Formula, Case, Theory, Remark, Result
α-cristobalite SiO2(101) surface with 4.9 single silanol groups per nm², "surface O atom (bonded to Si, and to Zr of the adsorbate; 0.4 Å below the adsorbate-free surface's top heavy atom) beside the adsorbed product of the step O-Zr(NMe2)3* + H2O → O-Zr(NMe2)2(OH)* + HNMe2 (earlier: Zr(NMe2)4 binds at O-H and loses NMe2 as HNMe2), coverage 0.61 per nm²", HSE06 ΔSCF on r²SCAN+rVV10 geometries, "its lab check passed, but had no case like this; the product may have lower forms", "O 1s binding energy (referenced to the vacuum level of the adsorbate-free surface, calibrated to one measured line) 536.81 eV; O 1s CLS relative to the substrate component -1.15 eV"
0.5 ML O(3-fold hollow)/Mo(110)-(2×1), "surface O atom (bonded to 3 Mo, and to Mo of the adsorbate; 0.1 Å above the adsorbate-free surface's top heavy atom) beside reacted MoF6 (split into F4Mo (on Mo and O) and 2 × F (on Mo)), coverage 0.89 per nm²", RPBE ΔSCF on r²SCAN+rVV10 geometries, "its lab check passed, but had no case like this; other products may be lower", "O 1s binding energy (referenced to the Fermi level, calibrated to one measured line) 531.00 eV"
clean monoclinic HfO2(-111) slab, "surface O atom (bonded to 3 Hf, and to Hf of the adsorbate; 0.4 Å below the adsorbate-free surface's top heavy atom) beside intact adsorbed HfCp(NMe2)3, coverage 0.76 per nm²", r²SCAN ΔSCF on r²SCAN+rVV10 geometries, "its lab check passed, but had no case like this", "O 1s binding energy (referenced to the vacuum level of the adsorbate-free surface, calibrated to one measured line) 535.18 eV; O 1s CLS relative to the substrate component -0.30 eV; O 1s initial-state shift vs. the substrate line -0.15 eV; final-state (screening) contribution to the O 1s binding energy shift from the substrate line -0.15 eV"
amorphous Al2O3 with 7.2 OH groups/nm², "surface O atom (bonded to H and 2 Al; donating an H bond to O; 2.5 Å below the adsorbate-free surface's top heavy atom) beside intact adsorbed SiCl4, coverage 0.90 per nm²", PBEsol ΔSCF on r²SCAN+rVV10 geometries, "its lab check passed, but had no case like this; one small patch, and a learned potential made the glass; the surface is metastable, as it has a lower form; a bond of the surface opens", "O 1s binding energy (referenced to the vacuum level of the adsorbate-free surface, calibrated to one measured line) 538.00 eV; O 1s CLS relative to the substrate component 1.96 eV"
(2×2)-O_hcp/Ru(0001) at θ_O = 0.25, "surface O atom (bonded to 3 Ru, and to Mo of the adsorbate; 0.1 Å above the adsorbate-free surface's top heavy atom) beside intact adsorbed MoF6, coverage 0.99 per nm²", PBEsol ΔSCF on r²SCAN+rVV10 geometries, "its lab check passed, but had no case like this; partly dissociated, with a bond stretched by over 18%", "O 1s binding energy (referenced to the Fermi level, calibrated to one measured line) 530.92 eV"
clean NiSi(010) slab (Miller indices referred to the Pnma cell with b shortest), "O atom (bonded to H and C, and to Ni of the surface) of intact adsorbed acetic acid, coverage 0.89 per nm²", r²SCAN ΔSCF on r²SCAN+rVV10 geometries, "its lab check passed, but had no case like this; the thin slab distorts; the surface is metastable, as it has a lower form; at best metastable, as a reacted form is lower", "O 1s binding energy (referenced to the Fermi level, calibrated to one measured line) 532.68 eV"
bare MgO(100), "O atom (bonded to H and C, and to Mg of the surface; donating an H bond to O) of intact adsorbed MeOH, coverage 0.71 per nm²", PBEsol ΔSCF on r²SCAN+rVV10 geometries, -, "O 1s binding energy (referenced to the vacuum level of the adsorbate-free surface, calibrated to one measured line) 537.50 eV; O 1s CLS relative to the substrate component 3.46 eV"
MIM structure with a monoclinic HfO2(010) dielectric and TiN(001) electrodes, added O atom (bonded to 3 Hf at 2.10 to 2.20 Å and 1 Ti at 2.16 Å; 2.1 Å into the monoclinic HfO2(010) from the electrode's outer plane) at interstitial O (2.1 Å into the monoclinic HfO2(010) from the electrode's outer plane) in a stack, LAK ΔSCF on r²SCAN geometries, "atoms' shifts narrowly missed their lab check; one small model of the interface; the stack has a lower, rebuilt form; includes a wider rearrangement of the stack; atoms move off their sites; the oxide's binding energies are probably too high", "O 1s binding energy relative to the Fermi level, calibrated to one measured line 531.57 eV"
bare Cu(111) surface, "O atom (bonded to 3 Cu of the surface) of reacted O3 (split into O2 (on Cu) and O (on Cu)), coverage 1.14 per nm²", r²SCAN ΔSCF on r²SCAN+rVV10 geometries, other products may be lower, "O 1s binding energy (referenced to the Fermi level, calibrated to one measured line) 528.66 eV"
"Si(100)-(2×1), with one OH and one H on each dimer, and every OH on the same side of the row", "surface O atom (bonded to H and Si, and to Hf of the adsorbate; level with the adsorbate-free surface's top heavy atom; one of 2 alike) beside intact adsorbed HfF4, coverage 0.85 per nm²", r²SCAN ΔSCF on r²SCAN+rVV10 geometries, "its lab check passed, but had no case like this", "O 1s binding energy (referenced to the vacuum level of the adsorbate-free surface, calibrated to one measured line) 537.46 eV"
MIM structure with a monoclinic ZrO2(010) dielectric and TiN(001) electrodes, O atom (bonded to 2 Zr at 1.96 to 2.24 Å and 1 Ti at 1.98 Å; 2.0 Å into the monoclinic ZrO2(010) from the electrode's outer plane) in a stack, LAK ΔSCF on r²SCAN geometries, "atoms' shifts narrowly missed their lab check; one small model of the interface; the stack has a lower, rebuilt form; the stack's own moments are left out; the oxide's binding energies are probably too high", "O 1s binding energy relative to the Fermi level, calibrated to one measured line 530.46 eV"
amorphous HfO2 on amorphous SiO2 (model 2), mean line of the regular O atoms inside the amorphous SiO2 in a stack, r²SCAN ΔSCF on HSE06 geometries, one small model of the interface; includes this model's interface dipole, O 1s core-level binding energy referenced to the a-HfO2 VBM (calibrated against one experimental line) 530.18 eV